First-principles data

1. 1 ML H(fcc)/Ru(0001), surface Ru atom (bonded to 2 H and 9 Ru, and to F of the adsorbate; level with the adsorbate-free surface's top heavy atom; one of 3 alike) beside reacted XeF2 (split into Xe (with no bond to the surface), F (on Ru) and HF (with H from the slab, with no bond to the surface)), areal coverage of 0.99 per square nanometer: RPBE ΔSCF on r2SCAN+rVV10 geometries (remark: its lab check passed, but had no case like this; other products may be lower) EB(Ru 3d5/2) (EF = 0, calibrated to one experimental line) 279.90 eV, Ru 3d5/2 BE shift from the substrate signal -0.09 eV
2. monoclinic hafnium dioxide (No. 14), N in an interstitial position, ground-state structure at each charge state q: DD-r2SCAN (remark: not checked against measurements) lowest diagonal component of the elastic dipole tensor in its principal axes, for charge state +1 and a Fermi level at the valence band edge (positive if it swells the crystal) -1.9 eV, elastic dipole P_mid (intermediate eigenvalue, positive for outward expansion of the crystal), charge +1, EF = VBM 5.5 eV, elastic dipole tensor, max. principal value (q = +1, EF at VBM, > 0 for expansion) 10.5 eV
3. the reaction MoO((CH3)3CN)* → Mo((CH3)3CN)* + O* on Mo(321): RPBE//rev-vdW-DF2 energy barrier for the surface reaction from the adsorbed initial state 0.60 eV
4. α-cristobalite SiO2(101) with 4.9 single silanols per nm², band of the Si-O stretch of O bonded to Hf and Si (mixed with the motion of the slab's own bonds; one mode per cell) at the reacting site after the step O-H* + Hf(MeCp)2Me(OMe) → O-Hf(MeCp)2(OMe)* + CH4, 1.6 nm² cell: rev-vdW-DF2 (remark: such values missed their lab check in r2SCAN+rVV10; the product may have lower forms) ω_harm 998 cm⁻¹
5. β-Si₃N₄(0001) terminated with 6.0 NH₂ and 6.0 NH groups per nm², reaction N-H* + SiMe2(NMe2)2 → N-SiMe(NMe2)2* + CH4 (first ligand exchange), surface cell area 1.50 nm²: r2SCAN+rVV10 TS distance between the H and C atoms that become bonded 1.65 angstrom, TS distance between the Si and N atoms that become bonded 1.90 angstrom, d(N–H) at the TS (bond cleaved) 1.11 angstrom, d(Si–C) at the TS (bond cleaved) 2.58 angstrom, lower bound on ν_imag at the transition state 575 cm⁻¹
6. OH-terminated amorphous InGaZnO₄ (6.9 OH/nm²), reaction O-SnMe3* + H2O → O-SnMe2(OH)* + CH4 (co-reactant's ligand exchange; following O-H* + SnMe4 → O-SnMe3* + CH4; the grafted Sn is bonded to one O of the surface), surface cell area 1.16 nm²: r2SCAN+rVV10 (remark: this method missed its lab check on barriers; a lower path may exist; one patch of a glass that a learned potential made) ΔE‡ (from the adsorbed state) 1.64 eV, apparent activation energy (TS relative to the separated reactants) 0.78 eV, activation energy of the reverse reaction starting from the adsorbed products 1.84 eV, overall activation energy, largest rise from any state to a later one, with desorption included 1.64 eV
7. one Sb atom in Ti(0001) (substitutional site, top surface layer): rev-vdW-DF2 (remark: this method missed its lab check on pure metals; magnetic, but relaxed without spin; reference state: magnetic, but relaxed without spin) seg. energy (ref. like site at depth 4.5 Å, negative favors this site) -1.51 eV
8. NbRh (No. 51): PBEsol (remark: not checked against measurements; the lattice has imaginary phonons at 295 K in one or more functionals) λ 0.927, transport electron-phonon coupling constant λtr along a 0.880, transport electron-phonon coupling constant λtr along b 1.17, λtr along the c axis 0.789, ωln (log-averaged phonon frequency) 12.3 meV